Calculated properties

α-cristobalite SiO2(101) with 4.9 single silanols per nm², reaction O-H* + BCl3 + NH3 → O-BCl2* + NH3·HCl (first ligand exchange), 1.63 nm² cell / RPBE//r2SCAN+rVV10 (remark: not checked against measurements) / co-adsorption energy of both molecules before reaction (negative if bound) -0.07 eV / reaction energy (from the separated reactants to the adsorbed products, before desorption) -1.06 eV